Task: estimate the r2SCAN result for YMn3Si2 [C2/m, monoclinic].
Answer: product of resistivity and electron mean free path along the least favourable axis 39.3 ×10⁻¹⁶ Ω m²